{"formula": "CdZn3S4", "sg": "P-4m2", "case": "on the lattice of CdZn3Se4", "xc": "HSE12+SOC", "remark": "without LO-TO splitting", "top zone-centre optical mode [cm⁻¹]": 284}
{"formula": "Cd2Zn3Te5", "sg": "I-4m2", "xc": "BLYP", "CBM effective mass [m₀]": 0.07}